Simulation summary

Co2 Ga4 Hf3 (P3, No. 143), neutral Ga-on-Hf antisite defect, 27-atom cell / r2SCAN+SOC / D(E) averaged from about 0.4 eV below to about 0.4 eV above EF 0.484 states/eV per atom
Se1 Ta2, 2D sheet / r²SCAN / D(E) averaged from about 0.4 eV below to about 0.4 eV above EF 0.593 states/eV per atom
(110)-oriented Mo1 O4 Zr1 surface (I4_1/amd, No. 141), 3.5 Å film / HSE06 / surface formation energy 1.05 J/m²
(001)-oriented Ir1 Ni2 surface (I4/mmm, No. 139), 10.3 Å film / HSE06 / D(E) averaged from about 0.2 eV below to about 0.2 eV above EF 1.059 states/eV per atom
alpha-molybdic oxide, Pd on the Mo site, 25% Pd / DD-PBE0 (remark: doubtful: the moment doesn't fit the electron count, so bands are partly filled on this k-mesh) / calculated highest occupied to lowest unoccupied eigenvalue gap 0.000 eV / total magnetization of the cell 2.167 μB / maximum atom-resolved spin moment 0.815 μB
MnPt3Cu (Cmcm), (010) surface, 9.2 Å film / PBEsol (remark: not the ground state) / D(E) averaged from about 0.2 eV below to about 0.2 eV above EF 0.924 states/eV per atom / spin polarization near the Fermi level 45.91 % / maximum atom-resolved spin moment 3.338 μB
ordered Na0.5Li0.5BeAs (P-3m1, No. 164) / HSE06 / calculated minimum direct band gap 2.529 eV
Ca2 Pt3 Si4 Ti1 (P-4m2, No. 115), neutral missing Si atom (site 2 of 3), 40-atom cell, from the pure elements / r²SCAN / E_f 1.29 eV
Mn1 O6 Pt3 (Cmmm, No. 65), neutral native O interstitial, 30-atom cell / HSE06 (remark: not the ground state) / calculated largest gap near EF 1.044 eV / calculated highest occupied to lowest unoccupied eigenvalue gap 1.044 eV / total magnetization of the cell 15 μB / maximum atom-resolved spin moment 4.563 μB
Sn1 Ta3 (P4/mmm, No. 123), neutral missing Ta atom (site 1 of 2), 32-atom cell, Sn-rich / PBEsol / E_f 2.42 eV
molybdenum hemicarbide (Mo2C) (R-3m, No. 166), (11-20) slab, 10.4 Å film / WC / E_vac − EF 4.13 eV; vs lab value: Mo2C (phase not stated): work function 4.74 eV
Ge1 Zr2 (I4/mmm, No. 139) / PBEsol (remark: without LO-TO splitting) / highest Γ-point phonon frequency 254 cm^-1
(100)-oriented Ag7 Cu2 surface (C2/m, No. 12), 17.3 Å film / LDA / E_vac − EF 4.66 eV
Hf3 S4 Se4 V1 (Pm, No. 6), P on the Se site (site 3 of 4), 12.5% P / HSE06+D3(BJ) / total magnetization of the cell 1.001 μB / maximum atom-resolved spin moment 1.136 μB
Zr4AuAs (P4/mcc), (101) surface, 8.4 Å film / HSE12s+SOC (remark: doubtful: it includes the strain energy of another functional's geometry) / surface formation energy 1.68 J/m²
Ni3Sn (P63/mmc), Li substituting for Sn, 1 in 6 / PBEsol / substitution energy E_sub 1.30 eV
Hf1 Pt1 Te6 Zr1 (P3m1, No. 156), neutral missing Te atom (site 3 of 6), 36-atom cell, from the pure elements / rev-vdW-DF2 (remark: doubtful: it includes the strain energy of another functional's geometry) / E_f 3.47 eV
Ag2 Hg1 Se2 Si1 Te2 (C2, No. 5), neutral native Ag interstitial, 32-atom cell / HSE06 / calculated largest gap near EF 0.607 eV / calculated highest occupied to lowest unoccupied eigenvalue gap 0.000 eV
(100)-oriented Ag2 Mg1 S4 Si1 surface (I-42m, No. 121), 5.5 Å film / HSE06 / surface formation energy 0.29 J/m²
thallous bromide (TlBr) (P6_3/mmc, No. 194), (10-10) slab, 11.6 Å film / PBEsol / calculated energy gap 2.19 eV; vs lab value: bulk TlBr (cubic, Pm-3m): band gap 2.68 eV (298 K)
ordered In0.125Ga0.375Al0.5P (R3m, No. 160), neutral missing P atom (site 8 of 8), 48-atom cell / r2SCAN+rVV10 (remark: doubtful) / total magnetization of the cell 1 μB
SiTe2, sheet / TM / VBM depth below vacuum 5.25 eV
Ir1 Mo1 Ti3 (Cmcm, No. 63) / PET-OMat-S (machine-learned potential) / formation energy from the elements -0.53 eV per atom
Ge5 Si6 Sn1 (P1, No. 1) / r²SCAN (remark: doubtful: it includes the strain energy of another functional's geometry) / formation energy from the elements 0.24 eV per atom
CaCu6Sb4 (P3), neutral Sb interstitial, 33-atom cell, from the pure elements / PET-MAD-S 1.6 (machine-learned potential) / E_f 2.20 eV
Sn3Ge5 (Pmm2), neutral Sn vacancy (site 2 of 3), 32-atom cell, Sn-rich / LDA (remark: doubtful: it includes the strain energy of another functional's geometry) / E_f 2.14 eV
(100)-oriented Sb2 Sr2 Zn1 surface (Cmc2_1, No. 36), 4.6 Å film / HSE06 / VBM depth below vacuum 3.21 eV
(100)-oriented La1 O2 Sb1 Y1 surface (I4mm, No. 107), 3.9 Å film / r²SCAN / E_vac − EF 3.93 eV
cadmium(II) bromide (CdBr2) (R-3m, No. 166), 2D sheet, 3 layers / HSE12s / calculated minimum direct band gap 4.371 eV / hole effective mass (harmonic mean over directions) 1.179 m_0
(001)-oriented In2 S2 Se1 surface (C2/c, No. 15), 11.9 Å film / TM / VBM depth below vacuum 6.39 eV
ordered Zr0.5Ti0.5GeO4 (Cm, No. 8), neutral Ti-on-Ge antisite defect (5-fold site), 36-atom cell / DD-r2SCANH / calculated largest gap near EF 5.621 eV / calculated highest occupied to lowest unoccupied eigenvalue gap 5.621 eV
ordered Cd0.625Zn0.375Se (P3m1, No. 156), neutral missing Se atom (site 3 of 8), 48-atom cell / PBEsol / calculated largest gap near EF 0.623 eV / calculated highest occupied to lowest unoccupied eigenvalue gap 0.623 eV